Benchmark for Tl2MoCl6 (Fm-3m)

### Lattice constant a
| source | value | notes |
|---|---|---|
| r2SCAN | 9.855 Å | calculated |
| lab | 9.84 Å | K2PtCl6 type |